Calculated properties

formula & space group & method & remark & result \\
\hline
Co2Ir & P-6m2 & r²SCAN+SOC & not the ground state & magnetization M 1.4 μ_B/atom \\
PtSn3S8 & R-3m & DFT-PBEsol & - & stiffness matrix element C13 20.56 GPa; stiffness matrix element C33 104.0 GPa; stiffness matrix element C44 27.11 GPa; polycrystalline Poisson's ratio ν (Hill average) 0.227; polycrystalline longitudinal elastic wave velocity vl 4.028 km s⁻¹; S-wave velocity of the polycrystalline material 2.394 km s⁻¹ \\